SiI2N(CH3)2* dissociation to SiIN(CH3)2* + I* over Si-terminated HfSi(210) (lattice constants b < c < a) by RPBE//rev-vdW-DF2 (remark: not checked against measurements) => reaction energy (each species adsorbed separately) -0.27 eV
the reaction Si2H6* → SiH3SiH2* + H* on Si-terminated IrSi(011) (axes b < a < c) precovered with 2.5 CH2CHCH2 per nm², 1.57 nm² cell by RPBE//rev-vdW-DF2 (remark: the saddle has no imaginary mode on a rigid slab; the saddle is mainly another motion than the bond's breaking) => reverse activation barrier from the separately adsorbed products 1.70 eV, energy of the transition state relative to the gas-phase reactant 0.73 eV
Si3N4 on polar GaN surfaces, N atom (bonded to 1 H at 1.01 Å and 3 Ga at 1.95 to 1.96 Å; bonded to the added H; 6.2 Å into the GaN from the interface at the N face (000-1) of GaN) at interstitial H (charge +1; 5.2 Å into the GaN from the interface at the N face (000-1) of GaN) in a stack by hybrid DFT (HSE06) (remark: one small model of the interface) => intrinsic-atomic-orbital (IAO) charge of N (ground state) -0.79 e
glassy In2O3, O atom (bonded to 3 In; 2.82 Å from the defect) at an O vacancy (charge +2; the missing O was bonded to 4 In; nearest metals In at 2.2 Å, In at 2.6 Å, In at 2.7 Å, In at 2.8 Å and In at 3.6 Å) by DFT (r2SCAN) (remark: not checked against measurements; a learned potential made the glass; includes a lasting rearrangement of the glass; without the cell's charged background, about 0.2 eV higher per unit of positive charge; with the core hole its sign may differ) => initial-state O 1s binding-energy shift (relative to its element's mean in the defect-free film) 0.06 eV, initial-state O 1s binding-energy shift (relative to the same atom without the defect) 0.36 eV